## Rb2BiSbO4 in C2
r²SCAN+D3(BJ) results
static dielectric constant: 10

## HfNbCSn in P63mc
GGA-PBEsol results
density of states within about 0.2 eV of the Fermi level: 0.517 states/eV per atom
shear modulus (Hill average): 79.49 GPa
Young's modulus (Hill average): 205.4 GPa
elastic constant C11: 243.1 GPa
elastic constant C12: 130.4 GPa
elastic constant C13: 113.1 GPa

## AgNi2VS4 in P-42m
MACE-MPA-0 (machine-learned potential) results
bulk modulus: 28 GPa

## HfZrVN3 in P3m1, in the unit cell of HfZrTiN3
r²SCAN results
mean distance to the nearest neighbour: 2.199 Å
mean distance from the V site to its 6 nearest neighbours: 2.171 Å

## BaSrV2O7 in C2
vdW-DF-C09 results
calculated band gap: 3.2 eV

## Co2AlGe2 in P-3m1, ε_biax = +2% in the (0001) plane, all other strains zero
SCAN results
density of states within about 0.2 eV of the Fermi level: 0.366 states/eV per atom

## Ca2MnO2Cl2 in I4/mmm
HSE results
net magnetic moment: 0.7 μB per atom

## AgAl5 in Pmmm
GGA-PBEsol results
lowest optical phonon at the zone centre (negative if imaginary): 81.97 cm⁻¹